DFT results

compound	space group	functional	D_calc [g/cm^3]	decomposition energy (negative if stable) [meV/atom]	cohesive energy (E_coh) [eV/atom]
CdAsP	I212121	r2SCAN+rVV10	5.18	24	2.78